When an O atom (bonded to 1 In and 2 Ga; 3.51 Å from the defect) at an O vacancy holding one H (charge +1; as H on metal; the missing O was bonded to 1 In, 1 Ga and 2 Zn; nearest metals Ga at 1.9 Å, In at 2.3 Å, Zn at 2.6 Å, Zn at 3.1 Å and In at 3.6 Å) in amorphous-phase InGaZnO$_{4}$ is calculated with HSE06 on r²SCAN geometries (remark: such values missed their lab check; a learned potential made the glass; includes a lasting rearrangement of the glass), the ¹⁷O QCC (C_Q) is 3.53 MHz.